Simulation summary

Al–F bond cleavage in Al(N(CH3)2)2F* to give Al(N(CH3)2)2* and F* on the Al-terminated (110) surface of Al3Ti by harmonic transition-state theory on optB88-vdW//rev-vdW-DF2 (remark: the same calculation in rev-vdW-DF2 missed its lab check on barriers) => log10 k_fwd (s⁻¹) at 200 °C 6.9, log10 k_fwd (s⁻¹) at 300 °C 8.1, log10 k_fwd (s⁻¹) at 400 °C 8.9, log10 of the backward rate constant in site⁻¹ s⁻¹ at 300 °C and unit coverages 11.6, log10 of the reactive sticking probability at 300 °C 0.0
bond-breaking step MoO2Cl2* → MoOCl2* + O* on silicon-precovered molybdenum (110), 10.7 Si nm⁻², 1.12 nm² cell by harmonic transition-state theory on RPBE//rev-vdW-DF2 (remark: an adsorbed state may be short-lived; the barrier may be too high, as the path starts above the reactants' lowest state; the saddle has no imaginary mode on a rigid slab; the surface itself rearranges; may be too fast, as any rise to the separated fragments isn't counted) => log10 k_fwd (s⁻¹) at 200 °C 6.5, log10 k_fwd (s⁻¹) at 300 °C 7.6, log10 k_fwd (s⁻¹) at 400 °C 8.3
Ru(CH2CHCHCH2)(CO)2* dissociation into Ru(CO)2* and CH2CHCHCH2* on Ru(0001) by harmonic transition-state theory on optB88-vdW//rev-vdW-DF2 (remark: the same calculation in rev-vdW-DF2 missed its lab check on barriers; the saddle has no imaginary mode on a rigid slab) => log10 k_fwd (s⁻¹) at 200 °C 9.1, log10 k_fwd (s⁻¹) at 300 °C 9.8, log10 k_fwd (s⁻¹) at 400 °C 10.2, log10 of the backward rate constant in site⁻¹ s⁻¹ at 300 °C and unit coverages 8.4
reaction Rh(cod)* + O* → Rh(cyclo[CH2CH2CHCHCH2CHCHCH])* + OH* on Rh(111), cod: 1,5-cyclooctadiene by harmonic transition-state theory on r2SCAN+rVV10//rev-vdW-DF2 (remark: the same calculation in rev-vdW-DF2 missed its lab check on barriers; the slab's lower magnetic state isn't used) => lg(k_f/s⁻¹) at 200 °C, site-normalised, unit coverages -0.3, lg(k_f/s⁻¹) at 300 °C, site-normalised, unit coverages 2.0, lg(k_f/s⁻¹) at 400 °C, site-normalised, unit coverages 3.7, log10 of the backward rate constant in site⁻¹ s⁻¹ at 300 °C and unit coverages 4.8
Mo(OH)Cl4(ads) → MoCl4(ads) + OH(ads) on Mo3Si(110) with Si termination by harmonic transition-state theory on rev-vdW-DF2 (remark: this method missed its lab check on barriers) => log10 k_fwd (s⁻¹) at 200 °C 10.3, log10 k_fwd (s⁻¹) at 300 °C 10.8, log10 k_fwd (s⁻¹) at 400 °C 11.1, log10 of the backward rate constant in site⁻¹ s⁻¹ at 300 °C and unit coverages 8.4
the reaction MoO2Cl* → MoO2* + Cl* on Mo/Si-terminated tetragonal MoSi2(110) by harmonic transition-state theory on RPBE//rev-vdW-DF2 (remark: the barrier may be too low, as DFT didn't follow the whole path; the saddle is mainly another motion than the bond's breaking) => log10 k_fwd (s⁻¹) at 200 °C 3.4, log10 k_fwd (s⁻¹) at 300 °C 5.0, log10 k_fwd (s⁻¹) at 400 °C 6.2, log10 of the backward rate constant in site⁻¹ s⁻¹ at 300 °C and unit coverages 4.6
reaction CH* → C* + H* on Al/Sc-terminated Al3Sc(111) precovered with 13.8 Al per nm², 1.16 nm² cell by harmonic transition-state theory on RPBE//rev-vdW-DF2 => log10 k_fwd (s⁻¹) at 200 °C -2.2, log10 k_fwd (s⁻¹) at 300 °C 0.5, log10 k_fwd (s⁻¹) at 400 °C 2.5, log10 of the backward rate constant in site⁻¹ s⁻¹ at 300 °C and unit coverages 6.6
surface step Ta(CH3)3Cl2* + AlH2* → Ta(CH3)3Cl* + AlH2Cl* on the aluminum-terminated (110) face of Al3Ta by harmonic transition-state theory on optB88-vdW//rev-vdW-DF2 (remark: the same calculation in rev-vdW-DF2 missed its lab check on barriers; an adsorbed state has a lower form, perhaps behind a barrier; the path may rise further; only an estimate, as no saddle converged) => lg(k_f/s⁻¹) at 200 °C, site-normalised, unit coverages 9.8, lg(k_f/s⁻¹) at 300 °C, site-normalised, unit coverages 10.0, lg(k_f/s⁻¹) at 400 °C, site-normalised, unit coverages 10.1